Task: estimate the DFT (r2SCAN) result for rhombohedral HfGe(BO3)2 [R-3].
Answer: electrons per atom (filled shells, Ge 4s) 1.9, band centre from the valence band top (filled shells, Ge 4s) -4.91 eV, electrons per atom (filled shells, Ge 4p) 1.0, band centre from the valence band top (filled shells, Ge 4p) -4.26 eV, electrons per atom (filled shells, Hf 5d) 1.6 and band centre from the valence band top (filled shells, Hf 5d) -4.71 eV

Q: What does DFT (r2SCAN) give for orthorhombic LaCrOS2 [Pnma]?
A: The mean spins with what they induce (Cr) is 3 μB.

Q: What does DFT (r2SCAN) give for rhombohedral ThTiPt4Al2 [R-3m]?
A: The plasma frequency is 2.31 eV, the rms Fermi velocity is 3.25 ×10⁵ m/s, the resistivity times mean free path is 32.8 ×10⁻¹⁶ Ω m², the lowest plasma frequency is 1.53 eV, the highest plasma frequency is 2.61 eV and the resistivity times mean free path along best axis is 25.8 ×10⁻¹⁶ Ω m².

Task: estimate the DFT (r2SCAN) result for rhombohedral PdAu2In2 [R-3m].
Answer: electrons per atom (filled shells, In 5p) 2.2 and band centre from the Fermi level (filled shells, In 5p) -4.23 eV

Q: What does DFT (r2SCAN) give for rhombohedral AgNO3 [R3c]?
A: The formation energy is -0.30 eV per atom.
As measured, AgNO3 (Pbca) has a formation enthalpy of -124.4 kJ/mol (298 K).

Task: estimate the DFT (r2SCAN) result for orthorhombic Y4Pd3Al [Pmm2].
Answer: absorption of a small sphere in water (400 to 700 nm) 25 μm²/μm³ and absorption of a small sphere in water (700 to 1350 nm) 5.8 μm²/μm³

Task: estimate the r2SCAN+rVV10 result for triclinic C28H28Cl6Fe2N4O2S2 [P-1].
Answer: energy above hull 320 meV/atom, cohesive energy 4.70 eV/atom and density 1.77 g/cm³

Q: What does DFT (r2SCAN) give for monoclinic CaAl2SiO6 [Cc]?
A: The mean Bader basin volume (Ca) is 11.3 Å³, the mean Bader basin volume (Al) is 3.4 Å³, the mean Bader basin volume (Si) is 2.8 Å³ and the mean Bader basin volume (O) is 14.1 Å³.

Q: What does DFT (r2SCAN) give for Pd8Pt2Sb [C2/m]?
A: The mean Bader charge (Pd) is -0.05 e, the mean Bader charge (Pt) is -0.19 e and the mean Bader charge (Sb) is 0.75 e.

Task: estimate the r2SCAN+rVV10 result for trigonal Ba3TeS2 [P-3m1].
Answer: electron density of states mass 1.1 m_e, effective density of conduction states at 300 K 2.7e+19 per cm³, distance to the next conduction band 1.35 eV, hole mass 1.3 m_e, hole density of states mass 2.1 m_e and effective density of valence states at 300 K 7.7e+19 per cm³

Task: estimate the DFT (r2SCAN) result for orthorhombic ScPt5 [Cmmm].
Answer: plasma frequency 4.70 eV, rms Fermi velocity 3.61 ×10⁵ m/s, resistivity times mean free path 9.90 ×10⁻¹⁶ Ω m², lowest plasma frequency 3.92 eV, highest plasma frequency 5.05 eV and resistivity times mean free path along best axis 8.81 ×10⁻¹⁶ Ω m²

Task: estimate the DFT (r2SCAN) result for orthorhombic AgAu5Zn2 [Immm].
Answer: mean Bader basin volume (Ag) 17.2 Å³, mean Bader basin volume (Au) 18.7 Å³ and mean Bader basin volume (Zn) 12.2 Å³

Q: What does r2SCAN+U give for monoclinic FeGa2GeO6 [C2/c]?
A: The field gradient Vzz (Ge) is -7.32 ×10²¹ V/m², the field gradient's asymmetry (Ge) is 0.11, the quadrupole coupling size (Ge) is 34.7 MHz and the highest NQR line (Ge) is 5.78 MHz.

Task: estimate the DFT (r2SCAN) result for monoclinic Y6Ni2N [P2_1/c].
Answer: nearest neighbours (Y–N) 2.40 Å and nearest neighbours (Y–Ni) 2.72 Å

Q: What does DFT (r2SCAN) give for orthorhombic TlP4N7 [Pmn2_1]?
A: The electrons per atom (filled shells, Tl 6s) is 2.0, the band centre from the valence band top (filled shells, Tl 6s) is -2.87 eV, the electrons per atom (filled shells, Tl 6p) is 0.6, the band centre from the valence band top (filled shells, Tl 6p) is -3.13 eV, the electrons per atom (filled shells, P 3p) is 1.5 and the band centre from the valence band top (filled shells, P 3p) is -7.50 eV.

Task: estimate the DFT (r2SCAN) result for hexagonal Sc6IrAs2 [P-62m].
Answer: permittivity at 633 nm (ε1) -1.3 and permittivity at 633 nm (ε2) 13

Q: What does r2SCAN+rVV10 give for triclinic C13H12Br2N4OZn [P-1]?
A: The hole mass (at 7° from c) is 2.5 m_e, the hole mass (at 14° from b) is 15 m_e and the hole mass (at 10° from the normal to the bc plane) is 34 m_e.

Q: What does DFT (r2SCAN) give for orthorhombic Ba2Sr5Mg [Pbam]?
A: The states at the Fermi level per eV per atom of its element (Ba 5d) is 1.24 and the states at the Fermi level per eV per atom of its element (Sr 4d) is 0.83.

Task: estimate the r2SCAN+rVV10 result for monoclinic SiBr4 [P2_1/c].
Answer: hole mass (at 14° from [101]) 3.7 m_e, hole mass (along b) 5.5 m_e and hole mass (at 14° from [10−1]) 5.6 m_e

Q: What does DFT (r2SCAN) give for tetragonal CaHf2Rh3 [P4/mmm]?
A: The mean Bader charge (Ca) is 1.30 e, the mean Bader charge (Hf) is 1.67 e and the mean Bader charge (Rh) is -1.55 e.

Q: What does r2SCAN+rVV10 give for hexagonal Na6MnTe4 [P6_3mc]?
A: The bulk modulus is 22 GPa.

Q: What does DFT (r2SCAN) give for tetragonal ScHfRhGa [P4mm]?
A: The states at the Fermi level per eV per atom of its element (Sc 3d) is 0.55, the states at the Fermi level per eV per atom of its element (Hf 5d) is 0.55, the states at the Fermi level per eV per atom of its element (Rh 4d) is 0.47, the states at the Fermi level per eV per atom of its element (Ga 4s) is 0.043 and the states at the Fermi level per eV per atom of its element (Ga 4p) is 0.17.

Task: estimate the DFT (r2SCAN) result for FeMo2Se4 [P-1].
Answer: electron density of states mass 0.88 m_e, effective density of conduction states at 300 K 2.1e+19 per cm³, distance to the next conduction band 0.33 eV, hole mass 0.58 m_e, hole density of states mass 0.69 m_e and effective density of valence states at 300 K 1.4e+19 per cm³

Task: estimate the r2SCAN+rVV10 result for monoclinic TlRaVS4 [P2_1/m].
Answer: nearest neighbours (V–S) 2.13 Å, nearest neighbours (Tl–S) 3.18 Å and nearest neighbours (Ra–S) 3.21 Å

Task: estimate the r2SCAN+U result for monoclinic LiNpF4 [C2/c].
Answer: nearest neighbours (Li–F) 1.89 Å and nearest neighbours (Np–F) 2.38 Å

Task: estimate the DFT (r2SCAN) result for orthorhombic V6RuRh [Cmmm].
Answer: formation energy -0.32 eV per atom

Q: What does DFT (r2SCAN) give for Ta4MoC4 [I4/m]?
A: The shear modulus is 195 GPa, the Young's modulus is 479 GPa, the Poisson ratio is 0.23, the density is 13.5 g/cm³, the hydrostatic bulk modulus is 292 GPa and the universal anisotropy index is 0.26.

Q: What does DFT (r2SCAN) give for the 119Sn nuclear gamma resonance (NGR) spectrum of tetragonal CaAgSn2 [P4/mmm]?
A: The isomer shift against CaSnO3 or SnO2 (Sn) is 2.38 mm/s, the quadrupole splitting (Sn) is -1.29 mm/s, the field gradient Vzz (Sn) is 15.1 ×10²¹ V/m² and the field gradient's asymmetry (Sn) is 0.47.

Task: estimate the r2SCAN + SOC result for Rb4AsCl [I41/amd].
Answer: valence spin splitting 0.00 meV, valence spin splitting coefficient α 0.00 eV Å, conduction spin splitting 0.00 meV and conduction spin splitting coefficient α 0.00 eV Å

Task: estimate the DFT (r2SCAN) result for orthorhombic Sc3Ni3Al [Cmcm].
Answer: states at the Fermi level per eV per atom of its element (Sc 3d) 0.58, states at the Fermi level per eV per atom of its element (Ni 3d) 0.35 and states at the Fermi level per eV per atom of its element (Al 3p) 0.49

Task: estimate the r2SCAN+rVV10 result for C18H18Eu2N2O22 [P-1].
Answer: electrons per atom (filled shells, N 2p) 3.5, band centre from the valence band top (filled shells, N 2p) -6.62 eV, electrons per atom (filled shells, H 1s) 0.5, band centre from the valence band top (filled shells, H 1s) -6.67 eV, electrons per atom (filled shells, Eu 5d) 1.1 and band centre from the valence band top (filled shells, Eu 5d) -4.12 eV

Q: What does r2SCAN+rVV10 give for C13H6O4S5 [Cm]?
A: The elastic constant (C44) is 12.6 GPa, the elastic constant (C55) is 5.1 GPa, the elastic constant (C66) is 3.7 GPa, the elastic constant (C15) is -1.2 GPa, the elastic constant (C25) is -1.9 GPa and the elastic constant (C35) is 6.9 GPa.